At the DD-RSH-CAM with spin-orbit coupling level, rhombohedral K3Ag3As2 (space group R-3m) shows a computed E_gap of 1.97 eV.
According to DFT-r2SCAN, cubic Nd2Tc2O7 (space group Fd-3m) has a shear modulus μ of 94 GPa and a Young's modulus (Y) of 244 GPa.
At the RPBE level, the (001) tetragonal SrRuP surface (space group P4/nmm) (slab: large) shows an adsorption energy of CO calculated with the RPBE functional of -1.15 eV.
According to r2SCAN+rVV10, tetragonal Pd2AuGa (space group P4/mmm) has a shear modulus μ of 47 GPa and a Young's modulus (Y) of 130 GPa.
At the DFT-HSE06 level, rhombohedral Y2MgTe4 (space group R-3m) shows a computed smallest valence-to-conduction band separation at the same k-point of 2.56 eV and a computed Eg (with SOC) of 1.57 eV.
At the DFT-r2SCAN level, tetragonal Ti2PdCu2 (space group P4/nmm) shows a shear modulus μ of 68 GPa and a Young's modulus (Y) of 178 GPa.
At the DFT-r2SCAN level, tetragonal PaPt8 (space group I4/mmm) shows a shear modulus μ of 54 GPa and a Young's modulus (Y) of 151 GPa.
According to DFT-r2SCAN, the (201) tetragonal Pd6SnSb surface (space group P4/mmm) has a r²SCAN adsorption energy of OH of 0.58 eV.